First-principles data

DD-RSH-CAM run on c-boron phosphide, Al_B center finished: shortest Al–P bond length, q = 0 = 2.18 Å, off-center displacement of Al (charge state 0) = 0.01 Å
optB88-vdW on rev-vdW-DF2 geometries run on bare (001)-oriented monoclinic WO3 surface, ordered monolayer of the phosphonic acid C4H11O3P (R-PO(OH)2 → RPO3H* + H*, R = butyl, H* on a surface anion), 1-molecule cell, 1.84 molecules/nm² (remark: not checked against measurements; protons moved, so the layer isn't quite the equation's product) finished: monolayer formation energy per molecule from the uncoated substrate and the vapor (negative values favorable) = -2.64 eV
ωB97X-D3(BJ) run on gaseous GaMe(OEt)⁻, singlet, anion of: ethoxo(methyl)gallium finished: zero-point vibrational energy = 2.808 eV
harmonic transition-state theory on RPBE//rev-vdW-DF2 run on breakdown of CHCHCC already adsorbed on Al/Rh-terminated RhAl(110) into C2H2* and C2* finished: base-10 logarithm of the forward reaction rate constant in s⁻¹ at 200 °C = -3.8, base-10 logarithm of the forward reaction rate constant in s⁻¹ at 300 °C = -1.0, base-10 logarithm of the forward reaction rate constant in s⁻¹ at 400 °C = 1.1, lg(k_rev/s⁻¹) at 300 °C, site-normalised, unit coverages = -0.2
r²SCAN molecular dynamics run on α-quartz SiO2(0001) with 9.7 geminal silanols per nm², then modified (OH replaced by Cl: 0.7 per nm²), recoil ejection of Cl from the surface, momentum imparted along the outward normal to the topmost atom, Cl, held to the surface by 1 Cl-Si bond, 1.44 nm² surface cell at 0 K (remark: not checked against measurements; from the kinematics of one elastic head-on hit from behind, so not a sputtering threshold) finished: lowest helium-ion bombardment energy capable of producing the threshold recoil = 16.8 eV, lowest neon-ion bombardment energy capable of producing the threshold recoil = 6.62 eV, lowest argon-ion bombardment energy capable of producing the threshold recoil = 6.14 eV, lowest krypton-ion bombardment energy capable of producing the threshold recoil = 7.32 eV, lowest xenon-ion bombardment energy capable of producing the threshold recoil = 9.14 eV, lowest primary electron energy able to impart the threshold recoil = 90.8 keV
r²SCAN run on 2H-tungsten diselenide, P_Se–H_i, 2H phase, at the experimental lattice parameters, q = 0 finished: avg. Bader charge (3 W sites, 2.9 Å from defect center) = 1.06 e, avg. Bader charge (9 Se sites, 3.3 Å from defect center) = -0.54 e, Bader effective charge of an individual Se atom at a distance of 3.8 Å from the defect center = -0.53 e, Bader effective charge of an individual W atom at a distance of 4.4 Å from the defect center = 1.08 e, avg. Bader charge (5 Se sites, 5.0 Å from defect center) = -0.55 e
RPBE run on Σ7 (321)[-111] symmetric tilt grain boundary in CsCl-type NiAl (remark: not checked against measurements) finished: GB energy = 0.896 J/m^2
r²SCAN-D4//ωB97X-D3(BJ) run on gas-phase dissociation Hf(NMe2)4 → Hf(NMe2)3 + NMe2 (remark: not checked against measurements) finished: BDE at 0 K = 3.84 eV
RPBE//rev-vdW-DF2 run on conversion of MoF2* and H* to MoF* and HF* on the mixed Mo–N termination of β-Mo2N(001) finished: E_act vs. separately adsorbed reactants = 1.65 eV
PBEsol run on NbRh3 in P6_3/mmc finished: lattice constant a = 5.4713 Å, c-axis lattice parameter = 4.3879 Å
HSE06 on r²SCAN geometries run on amorphous mixed oxide of indium, gallium and zinc in the atomic proportions 1:3:6, O atom (bonded to 1 Ga and 2 Zn; 1.82 Å from the defect) at an O vacancy holding two H (charge +2; as one H on metal and a hydroxyl; the missing O was bonded to 1 Ga and 3 Zn; nearest metals Ga at 1.7 Å, Zn at 2.0 Å, Zn at 2.1 Å, Zn at 2.4 Å and Ga at 3.3 Å) (remark: such values missed their lab check; a learned potential made the glass; includes a lasting rearrangement of the glass; the sign means little, as η is near 1) finished: NQCC C_Q for ¹⁷O = -3.85 MHz
ωB97M-V//ωB97X-D3(BJ) run on gaseous InCl2(OtBu), name: (tert-butoxo)dichloroindium finished: anion relaxation energy (E_relaxed − E_neutral geometry) = -1.36 eV
BEEF-vdW on rescaled rev-vdW-DF2 geometries run on Si in place of one Ru atom 2.2 Å below the Ru/Si-terminated CsCl-type RuSi(110) surface (remark: the same calculation in rev-vdW-DF2 missed its lab check on pure metals; metastable, as a structure with a displaced host atom lies lower) finished: formation energy of substitutional Si on the Ru site (referenced to the elemental solids) = 2.59 eV, E_segr from a like site at 4.2 Å depth to this site (negative if exothermic) = -0.88 eV
rev-vdW-DF2 run on MoF6 on Ru(0001) with one hcp-hollow O per four surface Ru atoms in a (2×2) arrangement, molecular adsorption, coverage 0.99 nm⁻² (remark: partly dissociated, with a bond stretched by over 18%) finished: shortest adsorbate–surface Mo–O distance = 2.13 Å
scalar-relativistic LDA run on an isolated pair of neutral P and Rb atoms, lowest electronic state found, spin-unrestricted (remark: unlike r2SCAN's) finished: 2M_S at R = 0.5 Å = 2, 2M_S at R = 0.6 Å = 0.00, 2M_S at R = 2.2 Å = 0.00
PBEsol on rescaled r²SCAN geometries run on vanadium disilicide in P6_222, isolated 0.74 nm thick (10-10) slab, atomic layers: 11, termination: Si on both faces, as-cut spacing to next Si layer: 0.64 Å, temperature: 300 K, transport direction: [1-210] (remark: not checked against measurements) finished: ballistic electrical conductance per unit width with a rigid -0.2 eV shift of the Fermi level = 3.68 G₀/nm, ballistic electrical conductance per unit width with a rigid -0.1 eV shift of the Fermi level = 2.85 G₀/nm, ballistic electrical conductance per unit width with a rigid +0.1 eV shift of the Fermi level = 3.11 G₀/nm, ballistic electrical conductance per unit width with a rigid +0.2 eV shift of the Fermi level = 3.73 G₀/nm